Calculated properties

According to vdW-DF-cx, AgAl₂CuS₂Te₂ (P1) (remark: doubtful: it includes the strain energy of another functional's geometry) has a mixing enthalpy with respect to Cc CuAlSTe and Cc AgAlSTe of 7.073 meV per atom.